Calculated properties

HISS gives the (001) face of orthorhombic HfCoAl₂ in Cmcm, no. 63 (thickness t = 13.2 Å) a calculated E_gap of 0.00 eV.
HSE predicts that the (001) face of tetragonal HfTa₄C₅ (tetratantalum hafnium pentacarbide) in I4/m, no. 87 (thickness t = 8.9 Å) (remark: doubtful: it includes the strain energy of another functional's geometry) has a specific surface energy of 1.71 J m⁻².
GGA-PBEsol gives tetragonal Nb₄CrN₅ in I4/m, no. 87 (remark: without LO-TO splitting) a highest-frequency Γ mode without LO–TO splitting of 591 cm^-1.
Stillinger-Weber (force field) gives monoclinic CdHg₄ZnS₆ in Cm, no. 8 a cell volume per atom of 24.1 Å^3/atom.
r²SCAN+SOC gives tetragonal La₃W₂N₆ in I4/mmm, no. 139 a density of states N(E) averaged over approximately EF ± 0.4 eV of 0.343 states/eV per atom.
DFT-LDA predicts that Zr_Ca in tetragonal CaRhGe₃ in I4mm, no. 107 (1 of 5 replaced) has a density of states N(E) averaged over approximately EF ± 0.4 eV of 0.329 states/eV per atom.
rVV10 predicts that a sheet of Bi5SbS3Te6 in Cm (1 layer) has a calculated E_gap of 0.66 eV.
SevenNet-0 (machine-learned potential) gives Br substituting for S (site 2 of 3) in Ag2CdGeS4 in Pmn21 (1 in 16) a substitution energy E_sub of -0.27 eV.